Task: estimate the DFT-r2SCAN result for Pd<sub>8</sub>Pt<sub>2</sub>Te (#12).
Answer: states at the Fermi level per eV per atom of its element (Pd 4d) 0.92, states at the Fermi level per eV per atom of its element (Pt 5d) 1.51, states at the Fermi level per eV per atom of its element (Te 5s) 0.14 and states at the Fermi level per eV per atom of its element (Te 5p) 0.39